Simulation summary

MgSbAs [No. 24] by HSE06 with spin-orbit coupling => calculated band gap 1.29 eV
Sm₂OSeF₂ [No. 176] by DFT (r2SCAN) => volume per atom 17.1 Å^3/atom